DFT results

r²SCAN run on 4H-silicon carbide, carbon–arsenic defect pair (C_Si–As_Si), 4H host, defect of charge +1 at the Si site having 4 C atoms between 1.88 and 1.89 Å away (remark: such values missed their lab check; the frozen core may make Si's shifts 10 to 20% too large) finished: initial-state chemical shift of the Si 2p binding energy with respect to the defect-free host, averaged over 2 atoms located 2.6 Å from the center of the defect = 0.44 eV, defect-induced change in the 2p binding energy of one silicon atom 2.7 Å from the center of the defect (initial-state model, relative to the perfect crystal) = 0.48 eV, defect-induced change in the 2p binding energy of one silicon atom 3.4 Å from the center of the defect (initial-state model, relative to the perfect crystal) = 0.31 eV, initial-state chemical shift of the Si 2p binding energy with respect to the defect-free host, averaged over 3 atoms located 4.0 Å from the center of the defect = 0.30 eV, defect-induced change in the 2p binding energy of one silicon atom 4.5 Å from the center of the defect (initial-state model, relative to the perfect crystal) = 0.28 eV
r²SCAN run on zircon-type ZrSiO₄, phosphorus atom occupying a silicon lattice site, charge state -1 (remark: such values missed their lab check; the frozen core may make Si's shifts 10 to 20% too large) finished: defect-induced change in the 2p binding energy of one silicon atom 2.9 Å from the center of the defect (initial-state model, relative to the perfect crystal) = -0.21 eV